Calculations on Al5P4As (I-4) (on the lattice of Al5P4Sb) with PBE yield a calculated band gap of 1.63 eV.

Calculations on a sheet of WSeTe with PW91 yield a calculated band gap of 1.42 eV.

Calculations on monoclinic ordered Mg2Hf0.5Ti0.5O4 (#12) with r2SCAN yield a calculated band gap of 3.40 eV.

With PBE+D3(BJ), we obtain for Li3AgCl3Br (I4mm) (+2% uniaxial strain along [110]) a calculated band gap of 2.21 eV.